DFT results

* Ca1 O11 P4 (Cmce): r2SCAN shifted to the HSE06 gap refractive index at 589 nm (along a) 1.49, refractive index at 589 nm (along b) 1.52, refractive index at 589 nm (along c) 1.51 [measured: Ca1 O11 P4 (phase not stated): refractive index = 1.497 (at 589 nm, middle principal value), refractive index = 1.47 (at 589 nm, least principal value)]
* TlTmSnBr6 (P312): r2SCAN+rVV10 shifted to the HSE06 gap refractive index at 589 nm (across c) 2.16, refractive index at 589 nm (along c) 2.09
* OsGa2 (Fddd): r2SCAN shifted to the HSE06 gap refractive index at 589 nm (along a) 6.76, refractive index at 589 nm (along b) 5.53, refractive index at 589 nm (along c) 6.78
* C6H4Br2ClN (P21/c): r2SCAN+rVV10 shifted to the HSE06 gap refractive index at 589 nm (along b) 1.70, refractive index at 589 nm (nearly perpendicular to the bc plane) 1.99, refractive index at 589 nm (at 4° from c) 2.10
* C21H15NO8 (P1): r2SCAN+rVV10 shifted to the HSE06 gap refractive index at 589 nm (at 33° from b) 1.52, refractive index at 589 nm (at 32° from c) 1.96, refractive index at 589 nm (at 31° from a) 2.16
* Ba1 Br4 Cs1 Li1 (P21/m): r2SCAN+rVV10 shifted to the HSE06 gap refractive index at 589 nm (along b) 1.77, refractive index at 589 nm (perpendicular to the bc plane) 1.78, refractive index at 589 nm (along c) 1.80
* CsMoO(P2O7) (P21/c): r2SCAN+U shifted to the HSE06 gap refractive index at 589 nm (along b) 1.75, refractive index at 589 nm (at 4° from a) 1.76, refractive index at 589 nm (nearly perpendicular to the ab plane) 1.83
* Rb4BiPu3O12 (I4/mmm): r2SCAN shifted to the HSE06 gap refractive index at 589 nm (across c) 2.88, refractive index at 589 nm (along c) 2.83
* Br5 Ca1 Fe1 K1 (C2/c): r2SCAN+U+rVV10 shifted to the HSE06 gap refractive index at 589 nm (nearly perpendicular to the bc plane) 1.76, refractive index at 589 nm (along b) 1.78, refractive index at 589 nm (at 4° from c) 1.78
* Ba1 Ge7 P12 (R-3): r2SCAN shifted to the HSE06 gap refractive index at 589 nm (across c) 4.20, refractive index at 589 nm (along c) 3.79
* Ca1 Cu1 S3 Y1 (Pnma): r2SCAN shifted to the HSE06 gap refractive index at 589 nm (along a) 2.51, refractive index at 589 nm (along b) 2.61, refractive index at 589 nm (along c) 2.63
* NH4PH2S2 (Cmme): r2SCAN+rVV10 shifted to the HSE06 gap refractive index at 589 nm (along a) 1.79, refractive index at 589 nm (along b) 2.23, refractive index at 589 nm (along c) 1.93
* Ba2(Se2O5)(SeO3) (P-1): r2SCAN shifted to the HSE06 gap refractive index at 589 nm (at 26° from b) 1.74, refractive index at 589 nm (at 21° from a) 1.78, refractive index at 589 nm (at 38° from c) 1.86
* Ca1 Cu1 Ho1 S1 Se2 (Cmcm): r2SCAN shifted to the HSE06 gap refractive index at 589 nm (along a) 2.84, refractive index at 589 nm (along b) 2.80, refractive index at 589 nm (along c) 2.79
* GaAl7O12 (R-3): r2SCAN shifted to the HSE06 gap refractive index at 589 nm (across c) 1.75, refractive index at 589 nm (along c) 1.74
* NiNbO4 (P2/c): r2SCAN+U shifted to the HSE06 gap refractive index at 589 nm (at 32° from c) 3.19, refractive index at 589 nm (along b) 4.06, refractive index at 589 nm (at 36° from a) 4.18
* TlPO3 (thallium(I) metaphosphate) (P-421c): r2SCAN shifted to the HSE06 gap refractive index at 589 nm (across c) 1.87, refractive index at 589 nm (along c) 1.88
* Ag1 K3 Mo2 O8 (P-3m1): r2SCAN shifted to the HSE06 gap refractive index at 589 nm (across c) 1.89, refractive index at 589 nm (along c) 1.91
* As1 F5 Sr1 (Pbcm): r2SCAN shifted to the HSE06 gap refractive index at 589 nm (along a) 1.57, refractive index at 589 nm (along b) 1.57, refractive index at 589 nm (along c) 1.63
* As1 Ce1 N1 Zn1 (R-3m): r2SCAN shifted to the HSE06 gap refractive index at 589 nm (across c) 4.03, refractive index at 589 nm (along c) 4.67
* C10H10Cl2O3 (P21): r2SCAN+rVV10 shifted to the HSE06 gap refractive index at 589 nm (at 33° from a) 1.59, refractive index at 589 nm (at 13° from c) 1.83, refractive index at 589 nm (along b) 1.89
* NaCu2UBr8 (P-1): r2SCAN+U shifted to the HSE06 gap refractive index at 589 nm (at 45° from c) 1.28, refractive index at 589 nm (at 25° from b) 1.82, refractive index at 589 nm (nearly perpendicular to the bc plane) 1.81
* Li3ReH8 (I-42m): r2SCAN shifted to the HSE06 gap refractive index at 589 nm (across c) 2.04, refractive index at 589 nm (along c) 2.07
* Ca2Sb2O7 (Imma): r2SCAN shifted to the HSE06 gap refractive index at 589 nm (along a) 1.89, refractive index at 589 nm (along b) 1.87, refractive index at 589 nm (along c) 1.89